Compound, System, Functional, Remark, "Adsorption energy for molecular (undissociated) adsorption, negative if favourable [eV]"
(-111) facet of monoclinic HfO2 bearing 2.3 terminal and 2.3 bridging hydroxyl (OH) groups per square nanometer, "MoO2Cl2 adsorbed on a full inhibitor layer of (dimethylamino)trimethylsilane (bound by SiMe3(NMe2) + H* → SiC3H9* + C2H7N; 3.1 per nm²), 1.31 nm² cell", rev-vdW-DF2//r²SCAN+rVV10, not checked against measurements, -0.28